CdHg2Zn2Se5 (R3m), +3.6% biaxial strain in the (0001) plane by Stillinger-Weber (force field) => strain energy per atom 22.35 meV/atom, mean in-plane stress σ$_{∥}$ (positive = tensile) 3.760 GPa
1T-HfSe$_{2}$ (#164), +3.6% shear strain between [1-100] and [11-20] by r2SCAN+rVV10 => strain energy per atom 5.227 meV/atom, shear stress 1.843 GPa
orthorhombic NiGe (#62), -2% biaxial strain in the (001) plane by HSE06 hybrid DFT (remark: doubtful) => strain energy per atom 9.573 meV/atom
wurtzite ZnO (#186), +1.6% biaxial strain in the (10-10) plane, other dimensions held by DFT-LDA => strain energy per atom 5.828 meV/atom, mean in-plane stress σ$_{∥}$ (positive = tensile) 5.333 GPa
NaAl$_{2}$S$_{3}$I (#8), -2.25% biaxial strain in the (001) plane, other dimensions held by MACE-MPA-0 (machine-learned potential) => strain energy per atom 6.747 meV/atom, mean in-plane stress σ$_{∥}$ (positive = tensile) -1.897 GPa
Mg$_{2}$Sn$_{2}$Se$_{3}$Te (#8), -3% biaxial strain in the (100) plane by r2SCAN meta-GGA => strain energy per atom 10.30 meV/atom, mean in-plane stress σ$_{∥}$ (positive = tensile) -2.025 GPa
SrGeF6 (Fm-3m), +1.2% biaxial strain in the (111) plane by DFT (PBEsol) => strain energy per atom 0.607 meV/atom, mean in-plane stress σ$_{∥}$ (positive = tensile) 0.441 GPa
InAlGa2TeSe3 (Cm), +0.8% biaxial strain in the (100) plane by rVV10 => strain energy per atom 0.891 meV/atom, mean in-plane stress σ$_{∥}$ (positive = tensile) 0.616 GPa
intermetallic ZrAuGa (#216), +1.5% uniaxial strain along [001], other dimensions held by DFT (PBEsol) => strain energy per atom 2.232 meV/atom, uniaxial stress (tension positive) 2.582 GPa
3R-WS$_{2}$ (#160), +4.5% biaxial strain in the (0001) plane by GFN1-xTB (tight binding) (remark: doubtful: it relaxed to a cell whose proportions differ from the given one's by over 8%) => strain energy per atom 47.47 meV/atom, mean in-plane stress σ$_{∥}$ (positive = tensile) 9.332 GPa
Ti3GaC (Cmcm), -0.8% uniaxial strain along [001] by MACE-MPA-0 (machine-learned potential) => strain energy per atom 0.499 meV/atom, uniaxial stress (tension positive) -1.421 GPa
intermetallic Sc$_{3}$Hf$_{2}$AlRh$_{6}$ (#71), -3.6% biaxial strain in the (010) plane, other dimensions held by MACE-MPA-0 (machine-learned potential) => strain energy per atom 50.30 meV/atom, mean in-plane stress σ$_{∥}$ (positive = tensile) -15.00 GPa
scandium gallium aluminum nitride (ScGaAl$_{2}$N$_{4}$) (#156), -1.5% uniaxial strain along [0001], other dimensions held by SCAN => strain energy per atom 2.659 meV/atom, uniaxial stress (tension positive) -4.651 GPa
SnSi7 (P-4m2), +2.4% biaxial strain in the (001) plane by DFT (PBEsol) => strain energy per atom 10.85 meV/atom, mean in-plane stress σ$_{∥}$ (positive = tensile) 3.246 GPa
HgGa$_{4}$P$_{4}$Se (#160), -0.75% biaxial strain in the (0001) plane by r2SCAN+D3(BJ) => strain energy per atom 1.298 meV/atom, mean in-plane stress σ$_{∥}$ (positive = tensile) -1.327 GPa
Ruddlesden-Popper Ba$_{2}$SnO$_{4}$, +2% uniaxial strain along [110], other dimensions held by rigid-ion Morse (force field) => strain energy per atom 3.821 meV/atom, uniaxial stress (tension positive) 3.644 GPa
Ag$_{3}$PS$_{4}$ (#31), +1% biaxial strain in the (100) plane by PET-MAD-S 1.6 (machine-learned potential) => strain energy per atom 1.081 meV/atom, mean in-plane stress σ$_{∥}$ (positive = tensile) 0.804 GPa
magnesium zinc oxide (Mg$_{2}$ZnO$_{3}$) (#71), +3.6% shear strain between [010] and [100] by rigid-ion Morse (force field) => strain energy per atom 4.203 meV/atom, shear stress 3.995 GPa
ZrPtGe (F-43m), -3% biaxial strain in the (001) plane by r2SCAN meta-GGA => strain energy per atom 24.28 meV/atom, mean in-plane stress σ$_{∥}$ (positive = tensile) -6.648 GPa
CsPbCO$_{3}$F (#187), +1.5% biaxial strain in the (0001) plane by DFT-LDA => strain energy per atom 3.095 meV/atom, mean in-plane stress σ$_{∥}$ (positive = tensile) 1.884 GPa
half-Heusler ScAuSn, -3% uniaxial strain along [001], other dimensions held by r2SCAN meta-GGA => strain energy per atom 10.37 meV/atom, uniaxial stress (tension positive) -5.014 GPa
copper indium gallium telluride (Cu$_{2}$InGaTe$_{4}$) (#121), +0.5% biaxial strain in the (001) plane by r2SCAN+D3(BJ)-ATM+SOC => strain energy per atom 0.301 meV/atom, mean in-plane stress σ$_{∥}$ (positive = tensile) 0.334 GPa
CdSiN$_{2}$ (#122), +2.4% biaxial strain in the (001) plane by r2SCAN meta-GGA => strain energy per atom 8.682 meV/atom, mean in-plane stress σ$_{∥}$ (positive = tensile) 4.824 GPa
AlB$_{2}$PAs$_{2}$ (#44), +2% uniaxial strain along [010] by r2SCAN meta-GGA => strain energy per atom 4.368 meV/atom, uniaxial stress (tension positive) 4.433 GPa
Sn$_{2}$Si$_{2}$CGe$_{3}$ (#38), -4.5% uniaxial strain along [001], other dimensions held by r2SCAN meta-GGA => strain energy per atom 17.43 meV/atom, uniaxial stress (tension positive) -5.803 GPa
beta-BeO, -1% uniaxial strain along [110] by MS0 => strain energy per atom 0.908 meV/atom, uniaxial stress (tension positive) -3.672 GPa
LiLa$_{2}$AuO$_{2}$Te$_{2}$ (#115), +1.5% biaxial strain in the (001) plane by r2SCAN+D3(BJ) => strain energy per atom 3.589 meV/atom, mean in-plane stress σ$_{∥}$ (positive = tensile) 1.765 GPa
Sc$_{4}$AsSb$_{2}$Bi (#10), -2.4% biaxial strain in the (001) plane by PET-OMAD-S (machine-learned potential) => strain energy per atom 8.274 meV/atom, mean in-plane stress σ$_{∥}$ (positive = tensile) -2.315 GPa
yttrium scandium indium nitride (YSc$_{2}$In$_{2}$N$_{5}$) (#8), +3% biaxial strain in the (001) plane by r2SCAN meta-GGA => strain energy per atom 23.04 meV/atom, mean in-plane stress σ$_{∥}$ (positive = tensile) 9.084 GPa
calcium vanadium oxide (Ca$_{2}$V$_{2}$O$_{7}$) (#2), -1% biaxial strain in the (001) plane by SevenNet-l3i5 (machine-learned potential) => strain energy per atom 1.291 meV/atom, mean in-plane stress σ$_{∥}$ (positive = tensile) -1.504 GPa
rock-salt CaTe (Fm-3m), +3% biaxial strain in the (110) plane by vdW-DF-cx => strain energy per atom 13.07 meV/atom, mean in-plane stress σ$_{∥}$ (positive = tensile) 2.177 GPa
potassium barium strontium iodide (K$_{2}$BaSrI$_{6}$) (#146), -0.5% biaxial strain in the (0001) plane by r2SCAN meta-GGA => strain energy per atom 0.124 meV/atom, mean in-plane stress σ$_{∥}$ (positive = tensile) -0.080 GPa